DFT results

CoPt3Ni4 (Imm2), +2% biaxial strain in the (100) plane / PBEsol / cell volume per atom 12.5 A^3/atom
monoclinic GeO₂ (C2/m), -0.5% axial strain in the [001] direction / PBEsol / E_strained − E_unstrained 0.044 meV per atom / σ (uniaxial, tension positive) -0.118 GPa
Ba2Fe4P3Sb (Amm2) / PBE / cell volume per atom 19.4 A^3/atom
Mn3Fe3PdNi (Cmcm), at 4.5 GPa / SevenNet-0 (machine-learned potential) / cell volume per atom 12.2 A^3/atom
tetragonal Fe₂Nb₃W (P4/mmm), FM spin arrangement / r²SCAN / density of electronic states g(E) within roughly 0.4 eV on either side of the Fermi level 0.787 states/eV per atom / spin polarization near E_F 22.18 % / largest local magnetic moment (spin contribution) 2.140 μ_B
trigonal Al₅GaP₆ (P31m) / PBEsol / static relative permittivity 10.9
triclinic BiPS₄Te₂ (P1), P = 2 GPa / PBEsol (remark: doubtful: the cells may differ in a second way, such as a distortion that only some of them made, so their differences needn't come from the stated change) / harmonic average of the effective mass of holes over crystal directions 0.434 m₀
monoclinic GeHf₂O₈Si (P2/m) / MACE-MPA-0 (machine-learned potential) / enthalpy of formation -2.88 eV/atom
orthorhombic Br₃ClCs₂Ge (Immm), ε_biax = -1% in the (001) plane / SCAN+rVV10 / cell volume per atom 35.9 A^3/atom
tetragonal Sn₂V (I4/mcm) / PBEsol / enthalpy of formation -0.12 eV/atom
trigonal Al₉N₂Y₃ (P3̄m1) / SevenNet-l3i5 (machine-learned potential) / G_Hill 24.61 GPa / Young's modulus (Voigt–Reuss–Hill average) 62.90 GPa / elastic constant C11 78.35 GPa / elastic constant C12 44.13 GPa / elastic constant C13 19.71 GPa / elastic constant C33 101.7 GPa
monoclinic F₆NS₂Sb (C2/m), P = 1 GPa / PET-OMat-S+D3(BJ) (machine-learned potential) / cell volume per atom 16.0 A^3/atom